How well do first-principles methods describe FeSO4·5H2O (P-1)?

Density: calculated: r²SCAN+rVV10 2.28 g/cm³ | experiment: 2.2 g/cm³ (triclinic); 2.15 g/cm³ (siderotil); 2.212 g/cm³ (siderotil, calculated from X-ray cell, X-ray density)